First-principles data

According to r2SCAN with HSE06 band edges, Y(Bi) in Bi1 O4 Y1 in No. 13 (remark: further charges may be stable) has a charge-state transition level (0/−2) referenced to the VBM of 1.23 eV and a charge-state transition level (0/−2) under the CBM of 0.93 eV.
At the DFT-HSE06 level, Sn(In) in Ba1 F6 Ga1 In1 in No. 156 shows a charge-state transition level (+1/−1) referenced to the VBM of 3.03 eV and a charge-state transition level (+1/−1) under the CBM of 1.78 eV.
At the DFT-r2SCAN level, Ir and Si on each other's sites in MgIr3Si7 in R-3c (charge: 0) shows a formation energy of a close antisite pair of 2.32 eV.
At the r2SCAN+U level, a random alloy of GdAl0.75Ti0.25O3 in No. 62 shows a formation energy of -3.62 eV/atom.
At the r2SCAN with HSE06 band edges level, N(As) in boron subarsenide in No. 166 (in the growth regime where the defect forms most readily) shows an E_form at the VBM (q = 0) of 2.50 eV, an E_form at the VBM (q = -1) of 4.91 eV and an E_form at the VBM (q = -2) of 8.20 eV.
At the DFT-r2SCAN level, the (101) surface of YRu4B4 in I41/acd (ending in YB over B) shows a work function Φ of 3.94 eV.
At the r2SCAN with HSE06 band edges level, Al(Ti) in Hf7 O16 Ti1 in No. 1 shows an acceptor ionization energy (0/−1) of 1.03 eV and a charge-state transition level (0/−1) under the CBM of 3.72 eV.
According to DFT-HSE06, Ca(i) in C1 Ca4 N4 in No. 62 (remark: further charges may be stable) has a charge-state transition level (+2/0) referenced to the VBM of 1.56 eV and a charge-state transition level (+2/0) under the CBM of 1.23 eV.
According to r2SCAN+rVV10 with HSE06 band edges, As(Se) in Se5 Si2 Sr2 in No. 14 (4e site (0.09, 0.08, 0.94)) has a luminescence band width at room temperature for capture of an electron by the defect with charge 0 of 0.37 eV.
According to r2SCAN with HSE06 band edges, O(i) in yavapaiite-type BaGe(PO4)2 (in the growth regime where the defect forms most readily) (remark: further charges may be stable) has a defect formation energy E^f for a mid-gap Fermi level of 3.19 eV.
At the DFT-HSE06 level, S(O)-H(i) in wurtzite zinc(II) oxide in No. 186 shows a binding energy Eb ((S(O)–H(i))^+1 from S(O)^0 + H(i)^+1, positive = bound) of 0.10 eV.
According to DFT-HSE06, the (001) surface of Ba2 O18 Ru7 in No. 2 (top layer O, then Ba, from the bulk band edges) has an ionisation energy of 5.46 eV.
According to DFT-r2SCAN, the (010) surface of Sc7AsS5 in Cmcm (ending in As over 2 S and 2 Sc) has a surface energy γ of 1.32 J/m².
According to r2SCAN with HSE06 band edges, interstitial H in Sr2CaWO6 in P21/c (remark: further charges may be stable) has a PL FWHM (300 K, hole capture, initial charge 0) of 0.69 eV.
At the r2SCAN with HSE06 band edges level, O vacancy in HfSnO4 in Cmmm (site 4i at 0 0.31 0) shows a charge-state transition level (+2/+1) referenced to the VBM of 2.48 eV, a charge-state transition level (+2/+1) under the CBM of 1.64 eV, a charge-state transition level (+1/0) referenced to the VBM of 2.50 eV, a donor ionization energy (+1/0) of 1.62 eV, an acceptor ionization energy (0/−1) of 4.05 eV and a charge-state transition level (0/−1) under the CBM of 0.06 eV.
At the DFT-r2SCAN level, the (10-11) surface of delta-U2Ti (top layer U, then Ti) shows an outward relaxation of surface U atoms relative to the slab center of -0.11 Å.